Crystal & Space group & Case & Theory & Result \\
\hline
GeSb$_2$S$_2$Te$_2$ & R3m & [11$\bar{2}$0]–[0001] shear strain: +1.2% & r2SCAN+rVV10 & average nearest-neighbour interatomic distance 2.806 Å; shortest S nearest-neighbour distance 2.686 Å; longest S–neighbour distance in the first coordination sphere 2.908 Å \\
BaPtSeO$_6$ & P312 & same cell size and shape as BaPtTeO$_6$ & r2SCAN & average nearest-neighbour interatomic distance 1.972 Å; average distance from the Se site to its 6 nearest neighbors 1.852 Å \\
Rb$_2$Zn$_2$OSe$_2$ & C2/m & +2% strain along [100], no Poisson relaxation & r2SCAN & average nearest-neighbour interatomic distance 2.376 Å; shortest O nearest-neighbour distance 1.902 Å; longest O–neighbour distance in the first coordination sphere 1.902 Å \\
Sr2Mn2OTe2F2 & I4/mmm & -1.5% uniaxial strain along [110], other dimensions held & HSE06 & average nearest-neighbour interatomic distance 2.472 Å; shortest O nearest-neighbour distance 2.099 Å; longest O–neighbour distance in the first coordination sphere 2.099 Å \\